Computed values

formula & case & functional & remark & result \\
\hline
OH/H-terminated Si(100)-(2×1) (one of each per dimer, all OH on the same side of the dimer row) & surface Si atom (bonded to H and 3 Si; 1.5 Å below the surface's top heavy atom; one of 4 alike) & HSE06 ΔSCF on r2SCAN+rVV10 geometries & - & Si 2p3/2 XPS binding energy on the vacuum scale with single-line experimental calibration 103.87 eV; Si 2p3/2 binding energy shift relative to the substrate peak 0.19 eV \\
amorphous SiO2 with 4.1 F per nm² & - & HSE06 ΔSCF on r2SCAN+rVV10 geometries & its lab check passed, but had no case like this; one small patch, and a learned potential made the glass; the surface is metastable, as it has a lower form & Si 2p3/2 core ionization energy at an interior site around 5 Å deep (from the vacuum level, calibrated to one experimental peak) 109.57 eV; O 1s core ionization energy at an interior site around 5 Å deep (from the vacuum level, calibrated to one experimental peak) 538.80 eV \\